| Formula | Theory | Remark | Result |
|---|---|---|---|
| I41/amd Mg2NF(001) on P-4m2 AlInAs2(001) [zincblende (100)] | r2SCAN+rVV10 with HSE06 band edges | this method missed its lab check | Ev(film) - Ev(substrate) -1.63 eV; Ec(film) - Ec(substrate) 0.64 eV |
| cubic ZnS(111)A/rhombohedral YOF(0001) heterostructure | r2SCAN+rVV10 with HSE06 band edges | - | Ev(film) - Ev(substrate) 2.09 eV; Ec(film) - Ec(substrate) -1.16 eV |
| CdSb-type ZnAs(010)/hexagonal Si3N4(10-10) heterostructure | r2SCAN+rVV10 with HSE06 band edges | - | Ev(film) - Ev(substrate) 2.26 eV; Ec(film) - Ec(substrate) -2.61 eV |
| cubic AlAs(100)/tetragonal ZnSnAs2(100) heterostructure, lattice match 3 | r2SCAN+rVV10 | not checked against measurements | Ev(film) - Ev(substrate) -0.69 eV; Ec(film) - Ec(substrate) 0.70 eV |
| orthorhombic FeSe2(010)/orthorhombic Te2SO7(010) heterostructure | r2SCAN+rVV10 with HSE06 band edges | - | Ev(film) - Ev(substrate) 3.75 eV; Ec(film) - Ec(substrate) 0.48 eV |
| cubic Li2Se(111)/orthorhombic Cd2GeAs4(100) heterostructure | r2SCAN+rVV10 with HSE06 band edges | - | Ev(film) - Ev(substrate) -0.92 eV; Ec(film) - Ec(substrate) 2.03 eV |
| tetragonal CdSnP2(100)/tetragonal MgSiAs2(001) heterostructure | hybrid DFT (HSE06) | not checked against measurements | Ev(film) - Ev(substrate) -0.02 eV |
| tetragonal ZnSnP2(100)/tetragonal AlInAs2(001) [zincblende (100)] heterostructure, lattice match 3 | r2SCAN+rVV10 with HSE06 band edges | not checked against measurements | Ev(film) - Ev(substrate) -0.08 eV |
| F-43m BAs(100) on P4/nmm PrOBr(001) | r2SCAN+rVV10 with HSE06 band edges | 4f levels left out | Ev(film) - Ev(substrate) 3.27 eV; Ec(film) - Ec(substrate) -0.35 eV |
| cubic PbSe(110)/monoclinic As2Te3(201) heterostructure | r2SCAN+rVV10 with HSE06 band edges | this method missed its lab check | Ev(film) - Ev(substrate) 0.38 eV; Ec(film) - Ec(substrate) -0.05 eV |
| CdSb-type ZnAs(001)/NaCl-type LiH(100) heterostructure | r2SCAN+rVV10 with HSE06 band edges | - | Ev(film) - Ev(substrate) 1.92 eV; Ec(film) - Ec(substrate) -1.13 eV |
| Pnma Cd2GeAs4(001) on P-3m1 Er2O2Se(01-11) | r2SCAN+rVV10 with HSE06 band edges | 4f levels left out | Ev(film) - Ev(substrate) 0.90 eV; Ec(film) - Ec(substrate) -1.34 eV |
| I4mm Pb2ZrTiO6(110) [perovskite (100)] on P-4m2 InGaP2(001) [zincblende (100)] | r2SCAN+rVV10 with HSE06 band edges | - | Ev(film) - Ev(substrate) -1.84 eV; Ec(film) - Ec(substrate) -0.51 eV |
| P-3m1 CaI2(0001) on R-3m Bi2Te3(0001) | r2SCAN+rVV10 with HSE06 band edges | - | Ev(film) - Ev(substrate) -1.58 eV; Ec(film) - Ec(substrate) 2.61 eV |
| Fd-3m MgIn2S4(100) on I-42m NiSi3P4(100) | r2SCAN+rVV10 with HSE06 band edges | this method missed its lab check | Ev(film) - Ev(substrate) -0.80 eV; Ec(film) - Ec(substrate) 1.02 eV |
| chalcopyrite ZnSnSb2(100)/cubic GaSb(100) heterostructure, lattice match 2 | hybrid DFT (HSE06) | not checked against measurements | Ev(film) - Ev(substrate) 0.07 eV |